DFT results

When the gas-phase dissociation ZnEt(CF3) → ZnEt + CF3 is calculated with B2GP-PLYP-D3(BJ)//ωB97X-D3(BJ) (remark: not checked against measurements), the dissociation energy at 0 K is 3.09 eV. When the gas-phase dissociation HtBu-amd → (CH3)2CNC(CH3)NHC(CH3)3 + CH3 (parent molecule: N,N'-di-tert-butylacetamidine) is calculated with B2GP-PLYP-D3(BJ)//ωB97X-D3(BJ) (remark: not checked against measurements), the dissociation energy at 0 K is 3.10 eV. When the dissociation of SiF2ClI into SiF2Cl and I in the gas phase is calculated with ωB97M-V//ωB97X-D3(BJ) (remark: not checked against measurements), the dissociation energy at 0 K is 3.29 eV. We ran r2SCAN-D4//ωB97X-D3(BJ) on the gas-phase dissociation WMe5 → WMe4 + CH3 (remark: not checked against measurements) and found that its dissociation energy at 0 K is 1.57 eV. When the gas-phase dissociation InH2Cl → InH2 + Cl is calculated with ωB97M-V//ωB97X-D3(BJ) (remark: not checked against measurements), the dissociation energy at 0 K is 4.22 eV. When vapor-phase SiH(NH2)2 splitting into neutral SiH(NH2) and NH2 fragments is calculated with r2SCAN-D4//ωB97X-D3(BJ) (remark: not checked against measurements), the dissociation energy at 0 K is 2.90 eV. When the gas-phase dissociation SbEtCl2 → SbCl2 + C2H5 is calculated with CCSD(T)//ωB97X-D3(BJ) (remark: not checked against measurements), the dissociation energy at 0 K is 2.42 eV. When vapor-phase Ru(CO)2(NH3) splitting into neutral Ru(CO)(NH3) and CO fragments is calculated with CCSD(T)//ωB97X-D3(BJ) (remark: not checked against measurements), the dissociation energy at 0 K is 2.12 eV. When the V + I dissociation channel of the isolated VI molecule is calculated with PBE0-D3(BJ)//ωB97X-D3(BJ) (remark: not checked against measurements; includes a large, rough spin-orbit shift; a ground state's spin is unsure), the dissociation energy at 0 K is 3.42 eV. We ran r2SCAN-D4//ωB97X-D3(BJ) on the gas-phase dissociation SiH3(hmds) → SiH3 + hmds (hmds: bis(trimethylsilyl)amido) (remark: not checked against measurements) and found that its dissociation energy at 0 K is 4.21 eV. When the dissociation of AlF3(C2H4) into AlF2(C2H4) and F in the gas phase is calculated with B2GP-PLYP-D3(BJ)//ωB97X-D3(BJ) (remark: not checked against measurements), the dissociation energy at 0 K is 6.24 eV. We ran PBE0-D3(BJ)//ωB97X-D3(BJ) on the dissociation of SnCl2I2 into SnCl2I and I in the gas phase (remark: not checked against measurements) and found that its dissociation energy at 0 K is 2.34 eV. When the gas-phase dissociation MoCpCl(CO)2 → MoCp(CO)2 + Cl is calculated with PBE0-D3(BJ)//ωB97X-D3(BJ) (remark: not checked against measurements; a ground state's spin is unsure), the dissociation energy at 0 K is 3.90 eV. We ran PBE0-D3(BJ)//ωB97X-D3(BJ) on the gas-phase dissociation Hf(OEt)3 → Hf(OEt)2 + OEt (remark: not checked against measurements; a structure keeps a stray imaginary mode) and found that its dissociation energy at 0 K is 4.82 eV. We ran r2SCAN-D4//ωB97X-D3(BJ) on the dissociation of SnH2(SiH3) into SnH(SiH3) and H in the gas phase (remark: not checked against measurements) and found that its dissociation energy at 0 K is 2.25 eV. When the gas-phase dissociation Ir(MeCp)(C2H4)2 → Ir(C2H4)2 + MeCp is calculated with PBE0-D3(BJ)//ωB97X-D3(BJ) (remark: not checked against measurements), the dissociation energy at 0 K is 3.73 eV.